interface-adjacent H interstitial at the coherent Al0.25Ga0.75As/GaAs(001) heterointerface, 7.0 Å into the GaAs from interface 2, bonded to 1 As + 1 Ga at charge +1, bonded to 1 Ga at charge -1, Fermi level at the VBM of GaAs, against H2 molecules by r²SCAN (remark: one site in one model; its depth differs with its charge; not checked against measurements) → ΔEf, charge state -1 2.17 eV
CHC(CH)O adsorbed on Al/Ru-terminated RuAl(110) by optB88-vdW//rev-vdW-DF2 (remark: the same calculation in rev-vdW-DF2 missed its lab check) → formation energy relative to CH4(g), H2O(g) and H2(g) 3.66 eV
substitutional indium (In_Hf) near the interface in an amorphous HfO2-on-InGa3Zn2O8 stack, both layers amorphous, 1.5 Å into the amorphous HfO2 from interface 1, at a site bonded to 5 O, Fermi level at the VBM of amorphous InGa3Zn2O8, against tetragonal In and hcp Hf by HSE (remark: one site in one model; a hybrid's energy for a metal is a doubtful reference; not checked against measurements) → ΔEf, charge state 0 8.14 eV, ΔEf, charge state -1 8.87 eV
CH2OH adsorbate on Ru(10-15) with a preadsorbed chd density of 1.2 nm⁻², 1.69 nm² cell, chd: 1,3-cyclohexadiene by r2SCAN+rVV10//rev-vdW-DF2 (remark: the same calculation in rev-vdW-DF2 missed its lab check on clean surfaces) → formation energy relative to CH4(g), H2O(g) and H2(g) 0.71 eV
near-interface V_Ga, fully strained (pseudomorphic) Al0.25Ga0.75N on GaN(0001), 1.0 Å into the Al0.25Ga0.75N from interface 2, the N face, (000-1), of GaN against Al0.25Ga0.75N, at a site bonded to 4 N, Fermi level at the VBM of GaN, against α-Ga by r²SCAN (remark: one site in one model; a broken-symmetry spin state; not checked against measurements) → ΔEf, charge state +1 7.47 eV
cyclo-C(O)CCH2CHCHCCHCH adsorbed on Rh(100) by RPBE//rev-vdW-DF2 (remark: the same calculation in rev-vdW-DF2 missed its lab check) → formation energy relative to H2O(g), CH4(g) and H2(g) 11.04 eV
CH3CHOH adsorbed on the Mo(110) surface with 2.3 preadsorbed EtCp ligands per nm², 1.75 nm² cell by rev-vdW-DF2 (remark: this method missed its lab check on clean surfaces) → formation energy relative to CH4(g), H2O(g) and H2(g) 1.32 eV
N_ad on Cp/Ir(111) with a Cp surface density of 1.9 nm⁻², 1.61 nm² cell by rev-vdW-DF2 (remark: this method missed its lab check on clean surfaces; the layer has a lower arrangement that the search missed) → formation energy ΔEf with respect to gaseous NH3 and H2 0.56 eV
interstitial hydrogen near the interfaces of a ZrO2/SiO2 bilayer dielectric on Si(001), 1.4 Å into the amorphous SiO2 from interface 2, the first interface of SiO2 with ZrO2, bonded to 1 O at charge +1, bonded to 3 Zr at charge -1, Fermi level at the VBM of Si, against H2 molecules by r²SCAN (remark: one site in one model; not checked against measurements) → ΔEf, charge state +1 0.10 eV
amorphous indium gallium oxide (1:1 In:Ga) with one O replaced by F, at an O site originally bonded to Ga at 1.83 Å, In at 2.09 Å, In at 2.10 Å, Fermi level at the conduction band minimum, against ½F2 and ½O2 by DD-PBE0 (remark: a learned potential made the glass; not checked against measurements; one site in one model; includes a lasting rearrangement of the glass) → ΔEf (charge +1) -0.57 eV
near-interface V_Ge in a SiO2/Si0.5Ge0.5(001) stack (Si0.5Ge0.5 strained to the Si lattice), 6.4 Å into the Si0.5Ge0.5 from interface 1, at a site bonded to 2 Ge + 2 Si, Fermi level at the VBM of Si0.5Ge0.5, against Ge by HISS (remark: one site in one model; the defect moves or rebonds away from this site; not checked against measurements) → ΔEf, charge state -4 8.08 eV
CH2CNCH2 adsorbed on Al/Cu-terminated η2-CuAl(001) (axes b < c < a) by optB88-vdW//rev-vdW-DF2 (remark: the same calculation in rev-vdW-DF2 missed its lab check) → formation energy relative to CH4(g), NH3(g) and H2(g) 2.93 eV
Cu(cyclo[CCH2CH2CHCHCH2CH2CH]) adsorbed on Al/Cu-terminated θ-CuAl2(101) by optB88-vdW//rev-vdW-DF2 (remark: the same calculation in rev-vdW-DF2 missed its lab check) → formation energy w.r.t. Cu(s) + CH4(g) + H2(g) 7.69 eV
Cl_O in amorphous In-Ga-Zn-O (In:Ga:Zn = 3:1:1), at an O site originally bonded to Ga at 1.83 Å, In at 2.07 Å, In at 2.20 Å, Fermi level at the conduction band minimum, against ½Cl2 and ½O2 by HISS (remark: a learned potential made the glass; not checked against measurements; one site in one model; includes a lasting rearrangement of the glass) → ΔEf (charge +1) 0.84 eV
interstitial O in amorphous In-Zn-O with an In/Zn atomic ratio of 1/1, at a site where it rests at charge 0 as a peroxide ion, with O bonded to Zn at 1.96 Å, Zn at 2.09 Å, and O bonded to Zn at 2.06 Å, In at 2.13 Å, Fermi level at the conduction band minimum, against ½O2 by r²SCAN (remark: a learned potential made the glass; not checked against measurements, and a related check on crystals missed; one site in one model) → ΔEf (charge 0) 0.79 eV, ΔEf (charge -2) 0.10 eV
interstitial oxygen near the interfaces of a HfO2/SiO2 bilayer dielectric on Si(110), 0.7 Å into the amorphous SiO2 from interface 1, the upper (110) face of Si against SiO2, bonded to 2 Si at charge 0, bonded to 2 Si at charge -2, Fermi level at the VBM of Si, against O2 molecules by HSE (remark: one site in one model; the defect moves or rebonds away from this site; not checked against measurements) → ΔEf, charge state 0 -3.94 eV
interstitial-type B defect near the boundary of non-crystalline SiO2 on non-crystalline InGaZnO4, 0.6 Å into the amorphous SiO2 from interface 2, bonded to 3 O at charge +3, bonded to 3 O at charge +1, Fermi level at the VBM of amorphous InGaZnO4, against α-rhombohedral B by HSE (remark: one site in one model; not converged with the cell's size; not checked against measurements) → ΔEf, charge state +2 -4.61 eV, ΔEf, charge state +1 -2.99 eV
atomic Si adsorbed on Si-terminated Mo3Si(110) precovered with 11.8 O per nm², 1.35 nm² cell by r2SCAN+rVV10//rev-vdW-DF2 (remark: the same calculation in rev-vdW-DF2 missed its lab check on clean surfaces; the surface itself rearranges; the layer rearranges into a higher form than its reference, and a lower one may exist; the layer has a lower arrangement that the search missed) → formation energy ΔEf with respect to gaseous SiH4 and H2 -0.03 eV, change in adsorption energy relative to the clean surface (positive = weaker binding) 0.48 eV
interstitial-type C defect near the boundary of non-crystalline Al2O3 on non-crystalline InGaZn4O7, 1.3 Å into the amorphous Al2O3 from interface 2, bonded to 2 O + 1 Zn at charge +2, bonded to 1 Al + 1 In + 2 O at charge 0, Fermi level at the VBM of amorphous InGaZn4O7, against graphite by HSE (remark: one site in one model; not converged with the cell's size; its depth differs with its charge; not checked against measurements) → ΔEf, charge state +2 -1.62 eV
O interstitial in 2:1:2 (In:Ga:Zn) amorphous In-Ga-Zn oxide, at a site where it rests at charge 0 as a peroxide ion, with O bonded to Ga at 1.97 Å, In at 2.24 Å, and O bonded to Zn at 1.98 Å, Zn at 2.00 Å, Zn at 2.43 Å, Fermi level at the conduction band minimum, against ½O2 by r²SCAN (remark: a learned potential made the glass; not checked against measurements, and a related check on crystals missed; one site in one model; a lower form exists) → ΔEf (charge -2) -0.67 eV
CHCHCHCHCCHCH on a NiSi(010) surface terminated by both Ni and Si atoms (indexed with b < a < c) by optB88-vdW//rev-vdW-DF2 (remark: the same calculation in rev-vdW-DF2 missed its lab check) → formation energy ΔEf with respect to gaseous CH4 and H2 6.68 eV
oxygen interstitial in melt-quenched amorphous InGaZnO4 (270 K/ps), at a site where it rests at charge 0 as a peroxide ion, with O bonded to In at 2.15 Å, In at 2.21 Å, Zn at 2.36 Å, and O bonded to Zn at 1.99 Å, Zn at 2.12 Å, Fermi level at the conduction band minimum, against ½O2 by r²SCAN (remark: a learned potential made the glass; not checked against measurements, and a related check on crystals missed; a single hole may be bound too weakly; one site in one model; a lower form of another sort isn't counted) → ΔEf (charge -1) -0.02 eV
SiHCl2 adsorbed on Co/Si-terminated CoSi(100) precovered with 1.9 (EtCp) per nm², 1.56 nm² cell by rev-vdW-DF2 (remark: this method missed its lab check on clean surfaces) → formation energy relative to HCl(g), SiH4(g) and H2(g) -2.94 eV
N vacancy close to the Si(001)/Si3N4 interface, 0.5 Å into the Si from interface 2, at a site bonded to 3 Si, Fermi level at the VBM of Si, against N2 molecules by HSE (remark: one site in one model; the carrier is trapped on other atoms nearby; its rebonding leaves an atom further out short of a bond; not checked against measurements) → ΔEf, charge state 0 3.44 eV